Computed values

Compound, Space group, System, Theory, Calculated band gap [eV]
Ir2Co (100), "C2/m, no. 12", film thickness 14.0 Å, HSE, 0.00
Be4Si3CN8, C2, -, r²SCAN, 4.17
YInSnBr6 (11-20), "P312, no. 149", film thickness 11.1 Å, HSE, 3.47
Hf2NiZnN (101), "P4/nmm, no. 129", film thickness 13.0 Å, HSE, 0.00
Nb5Cr4Fe, P4/mmm, -, HSE03, 0.00
cerium gallate (001), "Pnma, no. 62", film thickness 5.4 Å, PBEsol+SOC, 0.00
Fe6AlGaSi4, P6/mmm, -, HISS, 0.00
AlIn3NPAs2, "Pmm2, no. 25", -, r²SCAN, 0.00